Simulation summary

With r2SCAN+rVV10, we obtain for C5H2Br2S3 (P21/c) a shortest C–H bond length of 1.09 Å, a C–C nearest-neighbor distance of 1.36 Å, a shortest C–S bond length of 1.73 Å and a shortest C–Br bond length of 1.86 Å.